Simulation summary

[r2SCAN] orthorhombic ordered Mg0.75Cd0.25O (No. 47): cell volume per atom = 10.4 Å3/atom
[PBEsol] tetragonal RbLiHgTe2 (No. 119): cell volume per atom = 31.1 Å3/atom